According to DFT-r2SCAN, CrFePt6 (P4/mmm) has a total magnetic moment per atom of 1.01 μB per atom.